Calculated properties

crystal & symmetry & case & method & calculated energy gap [eV] \\
\hline
B₅P₂AsSb₂ (100) surface & C2 & 15.3 Å film & rVV10 & 0.38 \\